ωB97M-V/SMD//B3LYP-D4 gives the aqueous oxidation of the Si-P bond of SiH2(OH)-PH2 (a cluster model of phosphorus-doped silicon) by HO2⁻ (microsolvated by 3 additional H2O, c(etchant) = 1 mol/L, oxidation in multiple steps) (remark: this method missed its lab check; the change with temperature is unreliable) a Gibbs free energy barrier at 80 °C (largest rise from the reactants or any preceding minimum) of 49.2 kJ/mol and a log10(k_Eyring/s⁻¹) per bond at 80 °C with 1 mol/L etchant of 5.6.